First-principles data

| Compound | Theory | Remark | Result |
|---|---|---|---|
| P-421c Pd4Se(110) on Fm-3m PoO2(110) | r2SCAN+rVV10 | this method failed a lab check: work of separation | work of separation (WoS) 1.25 J/m2 |
| amorphous Hf0.5Mg0.5O1.29N0.14 on 3C-SiC | r2SCAN with hybrid band edges | a learned potential made the glass; this method failed its lab check | conduction band offset (insulator relative to the semiconductor) 2.402 eV; valence band offset (barrier for holes) 0.667 eV |